Computed values

SrCaTiPtO6 (I-4) by DFT-LDA (remark: doubtful: the cell and its end members may not have kept one structure) → enthalpy of mixing ΔH_mix from the I4/m end members Sr2TiPtO6 and Ca2TiPtO6 4.874 meV/atom